{"formula": "CdPPd5", "sg": "P4/mmm, #123", "xc": "r²SCAN+rVV10+SOC", "formation energy per atom [eV atom⁻¹]": -0.49}
{"formula": "HfGeSe4", "sg": "I41/a", "xc": "PBEsol", "formation energy per atom [eV atom⁻¹]": -0.63}
{"formula": "Si3C", "sg": "P-3m1", "xc": "PBEsol", "formation energy per atom [eV atom⁻¹]": 0.28}
{"formula": "CoGaHfMg", "sg": "F-43m, #216", "xc": "LDA", "formation energy per atom [eV atom⁻¹]": -0.26}
{"formula": "hexagonal InGaO3", "sg": "P63/mmc", "xc": "r²SCAN", "formation energy per atom [eV atom⁻¹]": -1.97}
{"formula": "HfWN", "sg": "P31m", "xc": "MACE-MPA-0 (machine-learned potential)", "formation energy per atom [eV atom⁻¹]": -0.72}
{"formula": "In2AlAs3", "sg": "P3m1", "xc": "PET-OMAD-S (machine-learned potential)", "formation energy per atom [eV atom⁻¹]": -0.25}
{"formula": "Sr2GeSe3", "sg": "P-3m1", "xc": "PBEsol", "formation energy per atom [eV atom⁻¹]": -1.40}
{"formula": "Fe2Ni3Pd", "sg": "P4/mmm, #123", "xc": "SevenNet-l3i5 (machine-learned potential)", "formation energy per atom [eV atom⁻¹]": -0.09}
{"formula": "HfPtSe6Ti", "sg": "P3m1, #156", "xc": "PET-OMat-S (machine-learned potential)", "remark": "doubtful: it includes the strain energy of another functional's geometry", "formation energy per atom [eV atom⁻¹]": -0.93}
{"formula": "N2OTi6", "sg": "P-31m, #162", "xc": "rMS-RPBEl", "formation energy per atom [eV atom⁻¹]": -1.40}
{"formula": "Bi2Ca2O2Sr3", "sg": "P-4m2, #115", "xc": "PBEsol", "formation energy per atom [eV atom⁻¹]": -1.77}